Calculated properties

| Crystal | Space group | Functional | Calculated E$_g$ [eV] |
|---|---|---|---|
| cubic HfCoNiSn | F$\bar{4}$3m | DFT-r2SCAN | 0.00 |
| rhombohedral NaLi$_3$BaB$_6$O$_{12}$ | R$\bar{3}$ | DFT-HSE06 | 7.16 |